First-principles data

crystal & symmetry & case & functional & remark & result \\
\hline
TlAgCdS2 & P2/c & - & GGA-PBEsol & - & hole mass (harmonic mean over directions) 0.844 m_e; shear modulus (Hill average) 8.14 GPa; Young's modulus (Hill average) 22.31 GPa; Poisson's ratio (Hill average) 0.371; longitudinal speed of sound in a polycrystal 2.461 km/s \\
MoFe2Pt3 & P4/mmm & -2.4% biaxial strain in the (001) plane & GGA-PBEsol & - & computed band gap 0.00 eV \\
CoNi3Se4 & P-43m & - & LDA & - & volume 16.9 Å³ per atom \\
cubic Ga$_2$Ti$_6$S & Fm$\bar{3}$m & - & GGA-PBEsol & - & lowest optical phonon at the zone centre (negative if imaginary) 110.7 cm⁻¹ \\
orthorhombic AlCo$_5$NbTi & Pmm2 & - & HSE & - & computed band gap 0.00 eV \\
CaAg2GeO4 & I222 & - & HSE & doubtful: it includes the strain energy of another functional's geometry & energy of formation -1.44 eV per atom \\
orthorhombic Ni$_4$Zr$_2$HfGe$_2$Si$_2$ & Immm & - & GGA-PBEsol & without LO-TO splitting & top optical phonon 408 cm⁻¹ \\
orthorhombic Pt$_2$Mg$_4$YSr & Amm2 & +2% uniaxial strain parallel to [100] & HSE & - & computed band gap 0.00 eV \\
monoclinic PbSi$_4$C$_5$ & Cm & - & HSE06@PBE & - & computed smallest direct gap 1.911 eV \\
tetragonal RbF$_5$ & I4$_1$/amd & lattice fixed to that of KF$_5$ & r²SCAN & - & mean distance to the nearest neighbour 1.881 Å; mean distance from the Rb site to its 12 nearest neighbours 2.898 Å \\
rhombohedral ordered Cd$_{0.5}$Zn$_{0.5}$S$_{0.75}$Te$_{0.25}$ & R3m & - & SevenNet-l3i5 (machine-learned potential) & - & bulk modulus 52 GPa \\
tetragonal Al$_2$Cu$_4$Co & I4mm & - & MACE-MPA-0 (machine-learned potential) & - & shear modulus (Hill average) 22.13 GPa; Young's modulus (Hill average) 62.55 GPa; elastic constant C11 169.4 GPa; elastic constant C12 84.74 GPa; elastic constant C13 111.8 GPa; elastic constant C33 130.7 GPa \\